a Si vacancy near the interface of SiO2 on relaxed Si0.25Ge0.75(001), 1.0 Å into the Si0.25Ge0.75 from interface 1, at a site bonded to 1 Ge + 1 O + 2 Si by HISS (remark: one site in one model; one charge is only metastable; the defect moves or rebonds away from this site; includes a wider rearrangement of the stack; its rebonding leaves an atom further out short of a bond; not converged with the cell's size; the same calculation in HSE06 missed its lab check) => trap energy E_T − E_V for the -2/-3 transition, with respect to the Si0.25Ge0.75 valence band 2.44 eV